{"compound": "amorphous Al63Zr27Hf10 oxide", "method": "r2SCAN+rVV10", "remark": "a learned potential made the glass; this method failed its lab check; its conductivities tend to be low", "AF thermal conductivity at 600 K [W m-1 K-1]": 1.38}
{"compound": "amorphous Ta28.57O71.43 (at.%)", "system": "substitutional Si on the O site (Si_O), mean over sites", "method": "DFT-HSE06", "remark": "this method missed its lab check; a learned potential made the glass; only 2 of 6 sites gave a value", "vertical defect level above Ev, charge state +1 to 0 [eV]": 4.45, "vertical transition level (+1 → 0), depth below the conduction band minimum [eV]": 0.52}
{"compound": "amorphous Ge20Si50Se30 (at.%)", "method": "r2SCAN+rVV10", "remark": "a learned potential made the glass; this method failed its lab check; its conductivities tend to be low", "AF thermal conductivity at 600 K [W m-1 K-1]": 0.286}
{"compound": "amorphous Si69N8H23 (at.%, mass density 2.060 g cm⁻³)", "method": "r2SCAN+rVV10", "remark": "a learned potential made the glass", "elastic modulus [GPa]": 82.176, "mean coordination": 3.855, "avg. bond length [Å]": 2.271, "formation energy per atom (E_form) [eV/atom]": 0.090, "pressure (−Tr(σ)/3) [GPa]": -0.704}